Computed values

formula & space group & method & R at λ = 450 nm [%] & R at λ = 550 nm [%] & R at λ = 633 nm [%] & R at λ = 650 nm [%] \\
\hline
Ti$_{4}$AuC$_{2}$Bi & P$\bar{6}$m2 & r2SCAN & 46 & 51 & 56 & 57 \\
LiAcPt2Sn2 & P-3m1 & r2SCAN & 37 & 43 & 60 & 62 \\
CsCl-type TmAu & Pm-3m & r2SCAN & 33 & 42 & 65 & 68 \\
HfZrCTe & P-6m2 & r2SCAN & 35 & 42 & 50 & 51 \\
Pd$_{5}$Ni$_{2}$La$_{4}$ & P2/m & r2SCAN & 47 & 47 & 49 & 49 \\
Rh$_{2}$LaAsP & P4/nmm & r2SCAN & 41 & 44 & 49 & 49 \\
AuNi$_{4}$Mn & F$\bar{4}$3m & r2SCAN & 54 & 58 & 62 & 63 \\
Zn$_{2}$Cu$_{4}$Mg & I4/mmm & r2SCAN & 66 & 80 & 81 & 80 \\
YRhGa4Al & P4/mmm & r2SCAN & 49 & 58 & 57 & 56 \\
RuZrSc$_{3}$ & C2/m & r2SCAN & 49 & 52 & 54 & 54 \\
Al$_{6}$Ga$_{3}$Ag$_{2}$ & R$\bar{3}$m & r2SCAN & 87 & 89 & 89 & 89 \\
In$_{2}$Ag$_{6}$Mg & P4$_{2}$/mnm & r2SCAN & 71 & 71 & 74 & 74 \\
Ni$_{4}$SrAs$_{2}$ & Cmmm & r2SCAN & 44 & 56 & 56 & 56 \\
NiVNb & Imma & r2SCAN & 57 & 59 & 59 & 60 \\
Nb$_{2}$La$_{2}$N$_{5}$ & C2/m & r2SCAN & 30 & 27 & 26 & 25 \\
Pd$_{5}$LaGe$_{2}$ & Immm & r2SCAN & 51 & 54 & 59 & 59 \\
Pd$_{2}$MgCa$_{2}$ & C2/c & r2SCAN & 43 & 61 & 69 & 69 \\
Mg4Rh7Sb6 & Im-3m & r2SCAN & 51 & 55 & 55 & 55 \\
CaAu2Al5 & Immm & r2SCAN & 63 & 61 & 58 & 58 \\
YTe & P-6m2 & r²SCAN+rVV10 & 35 & 32 & 33 & 33 \\
Al$_{3}$Hf$_{3}$N & Fd$\bar{3}$m & r2SCAN & 47 & 46 & 45 & 45 \\
CuNi$_{4}$Y$_{2}$As$_{3}$ & P$\bar{4}$m2 & r2SCAN & 43 & 43 & 47 & 50 \\
RhRu$_{2}$Ni$_{2}$ & C2/m & r2SCAN & 75 & 77 & 78 & 79 \\
Nb6GaC4 & Cmcm & r2SCAN & 48 & 52 & 52 & 52 \\